Computed values

When the Cu-Cl complex (substitutional Cu and off-center substitutional Cl on two Ru sites) in Ru (P63/mmc, hexagonal) (96-site supercell) is calculated with DFT-r2SCAN, the Cu-Cl distance (in the most stable configuration found) is 2.73 Å.